According to r2SCAN, tetragonal Zn3Li2P2H2 in No. 137 has a crystal density of 3.17 g/cm³, a signed distance to the hull of all other phases (positive above) of 152 meV per atom and a cohesive energy per atom of 2.40 eV/atom.
According to r2SCAN, orthorhombic NbTaSi2N6 in No. 25 has a crystal density of 4.89 g/cm³, a signed distance to the hull of all other phases (positive above) of 174 meV per atom and a cohesive energy per atom of 6.30 eV/atom.